Computed values

Compound & Space group & Case & Theory & Remark & Result \\
\hline
Sc2RhZn & Fm-3m & (110) surface, 9.2 Å film & DFT-r2SCAN & - & work function φ 3.62 eV \\
CoAgCu & P2/m, No. 10 & - & DFT-PBEsol & - & net spin moment 0.53 μB per atom \\
Fe2Co5Ge(100) slab & Pbam, No. 55 & 9.7 Å thick film & DFT-HSE06 & doubtful & work function φ 3.99 eV \\
Rb2TlBr3(100) slab & Immm, No. 71 & 9.5 Å thick film & DFT-PBEsol & - & surface formation energy 0.18 J/m2 \\
CsK5H4F2 & C2/m & - & DFT-PBEsol & - & effective mass of electrons 1.02 m₀ \\
TaAl2C2 & P63/mmc & neutral C vacancy, 40-atom cell, from the pure elements & PET-MAD-S 1.6 (machine-learned potential) & - & defect formation energy 0.52 eV \\
CaSb & P63/mmc, No. 194 & - & DFT-r2SCAN & - & heat of formation -1.10 eV per atom \\
Zr2CrN3(001) slab & Immm, No. 71 & 9.3 Å thick film & optPBE-vdW & - & work function φ 3.49 eV \\